Simulation summary

Crystal	System	Functional	Remark	Result
gaseous Si(iBu)F3	name: trifluoro(isobutyl)silane	G0W0@ωB97X-D3(BJ)//ωB97X-D3(BJ)	-	ionization energy of occupied level 13, counted from the highest, degenerate levels grouped 16.6 eV; ionization energy of occupied level 14, counted from the highest, degenerate levels grouped 17.2 eV; ionization energy of occupied level 15, counted from the highest, degenerate levels grouped 18.1 eV; ionization energy of occupied level 16, counted from the highest, degenerate levels grouped 19.5 eV; ionization energy of occupied level 17, counted from the highest, degenerate levels grouped 19.9 eV
gaseous WCl5(NHMe)	name: pentachloro(methylamido)tungsten	G0W0@ωB97X-D3(BJ)//ωB97X-D3(BJ)	not checked against measurements	ionization energy of occupied level 13, counted from the highest, degenerate levels grouped 14.6 eV; ionization energy of occupied level 14, counted from the highest, degenerate levels grouped 15.0 eV; ionization energy of occupied level 15, counted from the highest, degenerate levels grouped 16.0 eV; ionization energy of occupied level 16, counted from the highest, degenerate levels grouped 16.1 eV; ionization energy of occupied level 17, counted from the highest, degenerate levels grouped 17.8 eV; ionization energy of occupied level 18, counted from the highest, degenerate levels grouped 22.7 eV
gaseous Fe(O2CH)2	name: bis(formato)iron	G0W0@ωB97X-D3(BJ)//ωB97X-D3(BJ)	not checked against measurements	ionization energy of occupied level 13, counted from the highest, degenerate levels grouped 15.8 eV; ionization energy of occupied level 14, counted from the highest, degenerate levels grouped 16.0 eV; ionization energy of occupied level 15, counted from the highest, degenerate levels grouped 16.6 eV; ionization energy of occupied level 16, counted from the highest, degenerate levels grouped 17.0 eV; ionization energy of occupied level 17, counted from the highest, degenerate levels grouped 17.4 eV; ionization energy of occupied level 18, counted from the highest, degenerate levels grouped 17.7 eV
gaseous WCl5(NCO)	name: pentachloro(isocyanato)tungsten	G0W0@ωB97X-D3(BJ)//ωB97X-D3(BJ)	not checked against measurements	ionization energy of occupied level 13, counted from the highest, degenerate levels grouped 18.0 eV; ionization energy of occupied level 14, counted from the highest, degenerate levels grouped 19.1 eV; ionization energy of occupied level 15, counted from the highest, degenerate levels grouped 25.1 eV; ionization energy of occupied level 16, counted from the highest, degenerate levels grouped 25.9 eV; ionization energy of occupied level 17, counted from the highest, degenerate levels grouped 29.4 eV; ionization energy of occupied level 18, counted from the highest, degenerate levels grouped 34.9 eV
gaseous Si(OH)(OEt)3	name: triethoxy(hydroxy)silane	G0W0@ωB97X-D3(BJ)//ωB97X-D3(BJ)	-	ionization energy of occupied level 13, counted from the highest, degenerate levels grouped 15.0 eV; ionization energy of occupied level 14, counted from the highest, degenerate levels grouped 15.7 eV; ionization energy of occupied level 15, counted from the highest, degenerate levels grouped 16.0 eV; ionization energy of occupied level 16, counted from the highest, degenerate levels grouped 16.4 eV; ionization energy of occupied level 17, counted from the highest, degenerate levels grouped 16.8 eV; ionization energy of occupied level 18, counted from the highest, degenerate levels grouped 17.3 eV
gaseous Si(OMe)3	name: trimethoxosilicon	G0W0@ωB97X-D3(BJ)//ωB97X-D3(BJ)	not checked against measurements	ionization energy of occupied level 13, counted from the highest, degenerate levels grouped 22.6 eV; ionization energy of occupied level 14, counted from the highest, degenerate levels grouped 22.9 eV; ionization energy of occupied level 15, counted from the highest, degenerate levels grouped 30.9 eV; ionization energy of occupied level 16, counted from the highest, degenerate levels grouped 31.7 eV
gaseous Ge(OEt)4	name: tetraethoxygermane	G0W0@ωB97X-D3(BJ)//ωB97X-D3(BJ)	-	ionization energy of occupied level 13, counted from the highest, degenerate levels grouped 15.6 eV; ionization energy of occupied level 14, counted from the highest, degenerate levels grouped 15.6 eV; ionization energy of occupied level 15, counted from the highest, degenerate levels grouped 16.3 eV; ionization energy of occupied level 16, counted from the highest, degenerate levels grouped 16.6 eV; ionization energy of occupied level 17, counted from the highest, degenerate levels grouped 17.8 eV